Computed values

r2SCAN meta-GGA predicts that a (1 1 0)-oriented surface of chalcopyrite AgInS2 (4.2 Å thick film) has an E_vac − E_CBM of 3.91 eV.

DFT (PBE) gives a Bi-on-Ge substitution (next to 4 Ge) in Si3Ge5 [P-43m] (site fraction 1/20) a substitution energy E_sub of 1.36 eV.

r²SCAN+D3(BJ) predicts that an As-on-S substitution (site 5 of 6) in NbSnS3Se [Cm] (site fraction 1/18) has a substitution energy E_sub of 1.82 eV.

LAK predicts that a neutral Br vacancy (site 2 of 3) in MgGe2Br6 [P-3m1] (cell size N_atoms = 36) has a cell spin magnetic moment of 1 μ_B and a largest on-site spin moment of 0.152 μ_B.